Compound, Symmetry, System, Functional, Remark, Result
SrMgHg10Se4S8, "P1, no. 1", no spin, r2SCAN+rVV10, -, mean atomic volume 26.0 Å3/atom
MoAs23Te12Se24, P1, -, r2SCAN+rVV10, the magnetic order is undecided, net spin moment 0.05 Bohr magnetons per atom
Sr7H12Br2, P-6, -, r2SCAN meta-GGA, -, rigidity modulus 28 GPa; Young's modulus 68 GPa
Zn3(BO3)F3, "P63/m, no. 176", -, r2SCAN meta-GGA, -, formation energy from the elements -2.32 eV per atom
TiTa2Co2CuInSn2, Imm2, "(132) surface, no spin", r2SCAN meta-GGA, may be polar, surface energy 2.21 J m⁻²
Ca3Cd2As2Se2, R-3m, -, DD-RSH-CAM with spin-orbit coupling, -, computed energy by which the lowest direct gap exceeds the band gap with the DD-RSH-CAM functional 0.03 eV
Sr2Y2Sc6In4O3, I4/mmm, (001) surface, r2SCAN meta-GGA, -, surface energy 0.38 J m⁻²
(120)-oriented LiAlB8 surface, "Pmn21, no. 31", -, r2SCAN meta-GGA, -, surface energy 2.04 J m⁻²